formula  symmetry  method  Seebeck tensor component Saa at 900 K without doping [uV/K]  Seebeck coefficient Sc of the undoped material at 900 K [uV/K]
α-sodium disulphide  #189  HSE06+SOC  463  -846